Simulation summary

OFR2 predicts that Sc3CoPt2 [P4/mmm] has a net spin moment of 0.14 μB/atom.

PBEsol+DMFT gives La2NiO4 [I4/mmm] (+4.5% uniaxial strain along [001], other dimensions held) (remark: not the ground state) a largest lasting magnetic moment of any d shell in the paramagnetic regime of 1.831 μB and a maximum instantaneous local moment of a d shell of 1.883 μB.

Stillinger-Weber (force field) predicts that Cd3ZnS3Te [P3m1] has a lowest optical-branch frequency at the BZ center (negative for an imaginary mode) of 47.68 cm-1.

r2SCAN predicts that InAl7As7Bi [Cm] has a harmonic mean of the directional hole effective masses of 0.351 m_e.

MACE-MPA-0 (machine-learned potential) predicts that MnPd6Au2 [C2/m] has a mean atomic volume of 16.0 Å³/atom.

r2SCAN predicts that SbTeO [I4/mmm] has an electronic density of states near the Fermi level (within about 0.2 eV) of 0.157 states/eV per atom.

OFR2 predicts that Ba2MgSeO6 [Fm-3m] (remark: doubtful) has a harmonic mean of the directional hole effective masses of 1.309 m_e.

OFR2 predicts that Ni2Cu7Sn3 [P3m1] (at 10 GPa) has an electronic density of states near the Fermi level (within about 0.4 eV) of 0.304 states/eV per atom.

WC gives Co5Pt2Ni [R3m] a net spin moment of 1.22 μB/atom.

LDA predicts that 2H-WTe2 [P63/mmc] (at 4 GPa) has a mean atomic volume of 22.3 Å³/atom.

r2SCAN predicts that SnSi8C [R3m] has a mean atomic volume of 19.4 Å³/atom.

When GeSe (Pnma) is measured, the refractive index is 4.25 (at 589 nm). TASK predicts that GeSe [I4/mmm] has an optical absorption threshold at 10 per micron of 0.749 eV, a power reflection coefficient at 589 nm of 63.03 %, an imaginary refractive index (589 nm) of 4.032, a refractive index at 193 nm of 0.518 and an imaginary refractive index (193 nm) of 1.852.